Computed values

SiH(SH) insertion into H$_3$Sn-I by CCSD(T) at the basis limit -> binding energy of the complex 25.29 kJ/mol, insertion barrier -3.04 kJ/mol, reaction energy -162.31 kJ/mol
insertion of SiHBr into the H$_3$Ge–NH$_2$ bond by MP2 (Psi4) -> binding energy of the complex 113.89 kJ/mol, insertion barrier -47.36 kJ/mol, reaction energy -274.27 kJ/mol
insertion of AlCl into the H$_3$Si–AsH$_2$ bond by OrbMol (a learned potential, on PBE0 structures) -> binding energy of the complex 15.36 kJ/mol, reaction energy -85.93 kJ/mol
insertion of Al(OH) into the H$_3$Si–OH bond by OrbMol (a learned potential, on PBE0 structures) -> binding energy of the complex 28.47 kJ/mol, insertion barrier 56.39 kJ/mol, reaction energy -113.70 kJ/mol
insertion of AlCl into the H$_3$Si–NH$_2$ bond by r2SCAN (PySCF) -> binding energy of the complex 36.20 kJ/mol, insertion barrier 36.51 kJ/mol, reaction energy -138.56 kJ/mol
insertion of SnClI into the H$_3$Sn–OH bond by OrbMol (a learned potential, on PBE0 structures) -> binding energy of the complex 105.96 kJ/mol, insertion barrier 38.45 kJ/mol, reaction energy 17.34 kJ/mol
BCl insertion into H$_3$Si-Cl by CCSD(T) at the basis limit -> binding energy of the complex 5.64 kJ/mol, insertion barrier 31.41 kJ/mol, reaction energy -228.42 kJ/mol
insertion of InCl into the H$_3$Si–OH bond by CCSD(T) at the basis limit -> binding energy of the complex 39.16 kJ/mol, insertion barrier 171.85 kJ/mol, reaction energy 91.82 kJ/mol
insertion of SiHF into the H$_3$Si–PH$_2$ bond by CCSD(T) at the basis limit -> binding energy of the complex 50.59 kJ/mol, insertion barrier 10.31 kJ/mol, reaction energy -189.49 kJ/mol
insertion of Al(NH$_2$) into the H$_3$Si–OCH$_3$ bond by OrbMol (a learned potential, on PBE0 structures) -> binding energy of the complex 11.15 kJ/mol, insertion barrier 36.63 kJ/mol, reaction energy -130.66 kJ/mol
insertion of SiH$_2$ into the H$_3$Si–OH bond by HSE06 (Psi4) -> binding energy of the complex 61.37 kJ/mol, insertion barrier -45.71 kJ/mol, reaction energy -229.18 kJ/mol
the insertion of CH(NH2) into FH2Si-Cl by CCSD(T) at the basis limit -> binding energy of the complex 3.47 kJ/mol, insertion barrier -45.08 kJ/mol, reaction energy -112.79 kJ/mol